Computed values

At the DFT (r2SCAN) level, the (11-20) surface of La2AuZnSi2 [P-6m2] (6.4 Å film) shows a calculated bandgap energy of 0.00 eV.

At the r2SCAN+SOC level, Sc substituting for Pt in orthorhombic PtSi [Pnma] (1 in 16) shows an energy of substitution of 0.46 eV.